{"formula": "Zn at the Σ5 (210)[001] symmetric tilt grain boundary in bcc W", "case": "one solute atom per 0.90 nm²", "xc": "DFT-PBEsol", "remark": "the same calculation in r2SCAN missed its lab check", "minimum segregation energy over all sites, relative to a substitutional site in bulk W (negative if bound) [eV]": -1.13}